Calculations on CaAg$_4$P$_2$ (space group R-3m, #166) with DFT (PBEsol) yield a near-Fermi-level density of states (DOS, window half-width ≈ 0.2 eV) of 0.118 states/eV per atom, a VRH shear modulus G of 24.53 GPa, a Hill Young's modulus E$_H$ of 66.88 GPa, an elastic modulus C$_{11}$ of 144.8 GPa, an elastic modulus C$_{12}$ of 86.29 GPa and an elastic modulus C$_{13}$ of 49.26 GPa.

With r2SCAN meta-GGA, we obtain for InGaAlN$_3$ (space group Pmm2, #25) an E$_f$ of -0.7 eV/atom.